As replacing Te (AsTe) (site 2 of 5) in AlGa3SeTe5 (space group Cm) (1/15 substitution) was studied in PET-OMat-S (machine-learned potential), where its substitution energy equals 0.54 eV.
Se replacing Bi (SeBi) (site 3 of 3) in Y4SbBi3 (space group P2/c) (1/12 substitution) was studied in r²SCAN+SOC (remark: doubtful: it includes the strain energy of another functional's geometry), where its substitution energy equals -1.74 eV.
Within N12, Zn replacing Si (ZnSi) (site 1 of 2) in keatite (silica) (1/12 substitution) is found to have a substitution energy of 9.38 eV.
Within GGA-PBEsol, Rh replacing Ir (RhIr) in Ir3Fe (space group Pm-3m) (1/24 substitution) (remark: doubtful) is found to have a substitution energy of -0.95 eV.
S substituting for Se (site 2 of 3) in Pd3NiSe8 (space group C2/m) (1 in 24) was studied in HSE06+D3(BJ), where its substitution energy equals 0.06 eV.
N replacing S (NS) (site 3 of 3) in WTa2S5Se (space group Cm) (1/20 substitution) was studied in optB88-vdW (remark: doubtful: it includes the strain energy of another functional's geometry), where its substitution energy equals 1.33 eV.
Cl replacing F (ClF) (site 3 of 3) in AgMg2F5 (space group Cmcm) (1/30 substitution) was studied in r²SCAN+rVV10 (remark: doubtful: it includes the strain energy of another functional's geometry), where its substitution energy equals 2.48 eV.
Pb replacing Ga (PbGa) (12-fold site) in Ga6Cu4La (space group P-6m2) (1/18 substitution) was studied in optB88-vdW (remark: doubtful: it includes the strain energy of another functional's geometry), where its substitution energy equals 1.29 eV.
Within vdW-DF-cx, Ge replacing Bi (GeBi) in Cs2Sr2AsBi (space group P4mm) (1/4 substitution) (remark: doubtful: it includes the strain energy of another functional's geometry) is found to have a substitution energy of 1.79 eV.
Cd replacing Nb (CdNb) in β-diniobium carbide (1/18 substitution) was studied in GGA-PBEsol, where its substitution energy equals 3.48 eV.
Within GGA-PBEsol, Al substituting for Cd (site 5 of 5) in Cd5Zn2Se3Te4 (space group P1) (1 in 10) is found to have a substitution energy of 0.56 eV.
Within r²SCAN, Sb replacing Se (SbSe) (5-fold site) in Fe2KRbSe4 (space group C2) (1/16 substitution) is found to have a substitution energy of 2.24 eV.
Bi replacing Sn (BiSn) in SnCrO2 (space group P6_3/mmc) (1/8 substitution) was studied in DFT-LDA (remark: doubtful: it includes the strain energy of another functional's geometry), where its substitution energy equals 0.76 eV.
Zn substituting for Ir in MoIr3 (space group P63/mmc) (1 in 18) was studied in r²SCAN+SOC (remark: doubtful: it includes the strain energy of another functional's geometry), where its substitution energy equals 0.70 eV.
Hg substituting for Zn (4-fold site) in KZn4P3 (space group R-3m) (1 in 16) was studied in PET-OMat-S (machine-learned potential), where its substitution energy equals 0.86 eV.
Within SevenNet-l3i5 (machine-learned potential), Ge replacing Bi (GeBi) (8-fold site) in Bi2ZnCaBa (space group Cmc2_1) (1/12 substitution) is found to have a substitution energy of 0.39 eV.
In replacing Ga (InGa) (4-fold site) in AlGa4N3P2 (space group C2) (1/12 substitution) was studied in optB88-vdW (remark: doubtful: it includes the strain energy of another functional's geometry), where its substitution energy equals 1.05 eV.
Within SOGGA, Ge substituting for Si (3-fold site) in LaPtSi2 (space group C2/c) (1 in 16) (remark: doubtful: it includes the strain energy of another functional's geometry) is found to have a substitution energy of 0.08 eV.
Within r²SCAN+D3(BJ), P substituting for N (site 1 of 3) in Zr7C2N5 (space group P-1) (1 in 10) (remark: doubtful: it includes the strain energy of another functional's geometry) is found to have a substitution energy of 2.90 eV.
Within SevenNet-0+D3(BJ) (machine-learned potential), Zn substituting for Ga (site 3 of 5) in Ga7BAs4Sb4 (space group Amm2) (1 in 14) is found to have a substitution energy of 0.26 eV.
Within HSE, Si replacing Ge (SiGe) in Ni2In-type CoMnGe (1/12 substitution) (remark: doubtful: it includes the strain energy of another functional's geometry) is found to have a substitution energy of -0.36 eV.
Pb replacing Sn (PbSn) in tin disulfide (space group I4_1/amd) (1/8 substitution) was studied in PET-OMat-S (machine-learned potential), where its substitution energy equals 1.22 eV.
Within r²SCAN+rVV10, Br substituting for Se (4-fold site) in Bi2Se3O10 (space group C2/c) (1 in 6) is found to have a substitution energy of 5.27 eV.
Within HSE, B replacing C (BC) in Si3CGe2 (space group C222_1) (1/4 substitution) is found to have a substitution energy of 0.22 eV.
S substituting for N (site 4 of 4) in Ti5VN3 (space group Cmmm) (1 in 12) was studied in GGA-PBEsol, where its substitution energy equals 2.53 eV.
Ge substituting for Al in SrGa3Al4 (space group P4/mmm) (1 in 16) was studied in GGA-PBEsol (remark: doubtful), where its substitution energy equals 0.26 eV.
Within r²SCAN, Sn replacing Ga (Sn_Ga) (4-fold site) in VGa4O8 (space group C2/m) (1/8 substitution) is found to have a substitution energy of 2.46 eV.
Se substituting for Sb (site 1 of 3) in Ga7P2As2Sb3 (space group Cm) (1 in 9) was studied in r²SCAN (remark: doubtful), where its substitution energy equals -0.37 eV.
La replacing Ba (LaBa) in Zn2Ba (space group Imma) (1/8 substitution) was studied in GGA-PBEsol, where its substitution energy equals -0.30 eV.
Mn replacing Ru (MnRu) (site 1 of 2) in Cu3RuO6 (space group R-3) (1/4 substitution) was studied in GGA-PBEsol, where its substitution energy equals -1.62 eV.
Pd replacing Al (PdAl) in chalcopyrite copper aluminum disulfide (1/8 substitution) was studied in r²SCAN+rVV10 (remark: doubtful), where its substitution energy equals 3.48 eV.
Within PET-OMat-S (machine-learned potential), Pb replacing Al (PbAl) (site 4 of 6) in Al3GaAs4 (space group R3m) (1/18 substitution) is found to have a substitution energy of 1.78 eV.